At the PBEsol level, hafnium platinum silicide (HfPtSi2) in Pmn21, #31 shows an average DOS within approximately ±0.2 eV of the Fermi level of 0.281 states/eV per atom.

According to TM, a neutral Ir interstitial in Sc6IrO12 in R-3 (38-atom cell) has a total spin magnetic moment of the cell of 1 Bohr magnetons and a highest spin moment of any atom of 0.674 Bohr magnetons.

At the vdW-DF2 level, the point defect Al_{In}^× (site 2 of 4) in indium aluminum antimonide (In7AlSb8) in Amm2, #38 (32-atom supercell, elemental reference states) (remark: doubtful: it includes the strain energy of another functional's geometry) shows a formation enthalpy of -0.87 eV.

According to PBEsol, the (100) surface of holmium platinum silicide (HoPtSi) in Pnma, #62 (3.5 Å thin film) has a surface energy σ of 1.52 J/m².